PBEsol+DMFT at 600 K with no U on the anions, paramagnetic, at long wavelengths gives Nb₆Mn₃O₁₁ (space group P3̄m1) (double counting: following, bands: pbesol, kelvin: 600, wavelength: 633) a DMFT refractive index n in the long-wavelength limit of 3.46.